Calculated properties

## In$_3$GaBi$_4$ (P$\bar{4}$3m), keeping the In$_3$GaSb$_4$ lattice
DFT (PBE) results
nearest-neighbor distance averaged over all atoms: 2.779 Å
mean bond length between the Bi site and its 4 nearest neighbours: 2.830 Å

## MoSeTe (Pm)
rev-vdW-DF2 results
formation energy from the elements: -0.4 eV per atom

## SrMgSe$_2$ (R$\bar{3}$m), under biaxial strain of -2.25% in the (0001) plane
DFT (PBEsol) results
low-frequency dielectric constant: 13

## SnSi$_4$Ge$_5$ (Cm)
GFN1-xTB (tight binding) results
frequency of the lowest Γ-point optical mode (negative values denote imaginary frequencies): 46.01 cm^-1